| Compound | Space group | Theory | net spin moment [μ_B/atom] |
|---|---|---|---|
| La₆OsCl₁₁ | C2/m | r²SCAN+rVV10 | 0.00 |